First-principles data

Compound	Space group	Functional	Result
Sr2PdSi3	Fmmm	r2SCAN	mean Bader charge (Sr) 1.39 e; mean Bader charge (Pd) -1.08 e; mean Bader charge (Si) -0.57 e
CoPaUS4	P-1	r2SCAN	mean Bader charge (Co) 0.62 e; mean Bader charge (Pa) 2.13 e; mean Bader charge (U) 1.88 e; mean Bader charge (S) -1.16 e
Hf$_{2}$MgK$_{2}$Te$_{6}$	C2/m	r2SCAN+rVV10	mean Bader charge (K) 0.80 e; mean Bader charge (Mg) 1.65 e; mean Bader charge (Hf) 1.90 e; mean Bader charge (Te) -1.18 e
Rh3PdSn2	Cmmm	r2SCAN	mean Bader charge (Rh) -0.45 e; mean Bader charge (Pd) -0.27 e; mean Bader charge (Sn) 0.81 e
Sc$_{4}$BSe$_{3}$	Cmmm	r2SCAN	mean Bader charge (Sc) 1.64 e; mean Bader charge (B) -2.29 e; mean Bader charge (Se) -1.43 e
Au$_{3}$Cu$_{2}$Pd$_{4}$	C2/m	r2SCAN	mean Bader charge (Pd) -0.05 e; mean Bader charge (Cu) 0.35 e; mean Bader charge (Au) -0.17 e
Au$_{3}$PdSc$_{4}$	Pmmm	r2SCAN	mean Bader charge (Sc) 1.65 e; mean Bader charge (Pd) -1.54 e; mean Bader charge (Au) -1.68 e
Au$_{2}$CuBr$_{6}$	P2$_{1}$/c	r2SCAN+rVV10	mean Bader charge (Cu) 0.81 e; mean Bader charge (Au) 0.45 e; mean Bader charge (Br) -0.29 e